Computed values

crystal	symmetry	experimental value	theory	result
La8CoFe3Ti4Si4N12	P-42m	-	r2SCAN meta-GGA	crystal density 6.00 g/cc; cohesion energy 5.88 eV per atom; electronic DOS g(E_F) 0.135 per eV per atom
Mg5Ta3N8	R-3m	-	r2SCAN meta-GGA	crystal density 7.78 g/cc; E_compound − E_competing phases 36 meV/atom; cohesion energy 5.72 eV per atom; electronic DOS g(E_F) 0.16 per eV per atom
In2AuZr2	#115	-	r2SCAN meta-GGA	crystal density 9.04 g/cc; E_compound − E_competing phases 16 meV/atom; cohesion energy 4.45 eV per atom; electronic DOS g(E_F) 0.25 per eV per atom
Ni2HfN	#14	-	r2SCAN meta-GGA	crystal density 11.37 g/cc; E_compound − E_competing phases 54 meV/atom; cohesion energy 6.03 eV per atom; electronic DOS g(E_F) 0.69 per eV per atom
Ti4CuN3	#194	-	r2SCAN meta-GGA	crystal density 5.63 g/cc; E_compound − E_competing phases 78 meV/atom; cohesion energy 6.10 eV per atom; electronic DOS g(E_F) 0.40 per eV per atom
WY3N5	#62	-	r2SCAN meta-GGA	crystal density 6.25 g/cc; E_compound − E_competing phases 19 meV/atom; cohesion energy 6.45 eV per atom
AlBSF4	#42	-	r2SCAN+rVV10	crystal density 2.41 g/cc; E_compound − E_competing phases 107 meV/atom; cohesion energy 5.20 eV per atom
ScPd3	Fm-3m	-	r2SCAN+rVV10	crystal density 9.55 g/cc; cohesion energy 5.10 eV per atom; electronic DOS g(E_F) 0.394 per eV per atom
WOCl2	C2/m	WOCl2 (monoclinic): density 5.92 g/cm³	r2SCAN+U+rVV10	crystal density 5.67 g/cc; electronic DOS g(E_F) 0.11 per eV per atom
MoVTi2Te5	#2	-	r2SCAN+rVV10	crystal density 6.62 g/cc; E_compound − E_competing phases 66 meV/atom; cohesion energy 4.33 eV per atom; electronic DOS g(E_F) 0.15 per eV per atom
Ag4Ca3Si3	#63	-	r2SCAN meta-GGA	crystal density 5.16 g/cc; E_compound − E_competing phases 31 meV/atom; cohesion energy 3.55 eV per atom; electronic DOS g(E_F) 0.27 per eV per atom
Ca2Sc2O5	P21/m	-	r2SCAN meta-GGA	crystal density 3.77 g/cc; E_compound − E_competing phases 31 meV/atom; cohesion energy 6.49 eV per atom
NiGe2O5	#2	-	r2SCAN+U	crystal density 5.64 g/cc; E_compound − E_competing phases 65 meV/atom
Sn3Se5	#187	-	r2SCAN+rVV10	crystal density 6.01 g/cc; E_compound − E_competing phases 133 meV/atom; cohesion energy 3.31 eV per atom; electronic DOS g(E_F) 0.31 per eV per atom
Mn3MgGe2	#99	-	r2SCAN meta-GGA	crystal density 5.50 g/cc; E_compound − E_competing phases 37 meV/atom; cohesion energy 3.40 eV per atom; electronic DOS g(E_F) 0.37 per eV per atom
Cu4Y3ErGe4	#186	-	r2SCAN meta-GGA	crystal density 7.15 g/cc; E_compound − E_competing phases 3 meV/atom; electronic DOS g(E_F) 0.27 per eV per atom
Be9BO9N	#8	-	r2SCAN meta-GGA	crystal density 3.07 g/cc; E_compound − E_competing phases 59 meV/atom; cohesion energy 6.30 eV per atom
Sc3TmO6	#5	-	r2SCAN meta-GGA	crystal density 5.35 g/cc; E_compound − E_competing phases 14 meV/atom
V5Si4O13F2	#1	-	r2SCAN+rVV10	crystal density 3.68 g/cc; E_compound − E_competing phases 24 meV/atom; cohesion energy 6.30 eV per atom
FeSbO3	#36	-	r2SCAN+U	crystal density 5.46 g/cc; E_compound − E_competing phases 75 meV/atom
Bi2CaSiO6	#4	-	r2SCAN meta-GGA	crystal density 6.88 g/cc; E_compound − E_competing phases 18 meV/atom; cohesion energy 5.11 eV per atom
NiFeHfO5	Pbam	-	r2SCAN+U	crystal density 7.80 g/cc; E_compound − E_competing phases 141 meV/atom
ZrRhGaO5	#55	-	r2SCAN+U	crystal density 6.74 g/cc
Zn3GeO5	#9	-	r2SCAN meta-GGA	crystal density 4.98 g/cc; E_compound − E_competing phases 102 meV/atom; cohesion energy 4.12 eV per atom
CoMn3P3	#129	-	r2SCAN+rVV10	crystal density 5.60 g/cc; E_compound − E_competing phases 105 meV/atom; cohesion energy 4.24 eV per atom; electronic DOS g(E_F) 0.41 per eV per atom
HgBH3Te	#82	-	r2SCAN+rVV10	crystal density 5.50 g/cc; E_compound − E_competing phases 88 meV/atom; cohesion energy 2.75 eV per atom
Bi2Pa2NpHfO12	C2/m	-	r2SCAN meta-GGA	crystal density 10.42 g/cc; E_compound − E_competing phases 31 meV/atom; cohesion energy 6.57 eV per atom
HgRbO	#139	-	r2SCAN meta-GGA	crystal density 6.07 g/cc; cohesion energy 2.26 eV per atom
Tl5Ni2Sc4	#10	-	r2SCAN meta-GGA	crystal density 9.43 g/cc; E_compound − E_competing phases 9 meV/atom; cohesion energy 3.59 eV per atom; electronic DOS g(E_F) 0.55 per eV per atom
Ti2TcAl	Fm-3m	-	r2SCAN meta-GGA	crystal density 5.97 g/cc; cohesion energy 5.32 eV per atom; electronic DOS g(E_F) 0.354 per eV per atom
AgAsSe3	#4	-	r2SCAN+rVV10	crystal density 5.54 g/cc; E_compound − E_competing phases 51 meV/atom; cohesion energy 2.93 eV per atom
ZrBaSeS2	#62	-	r2SCAN+rVV10	crystal density 4.90 g/cc; E_compound − E_competing phases 3 meV/atom; cohesion energy 5.51 eV per atom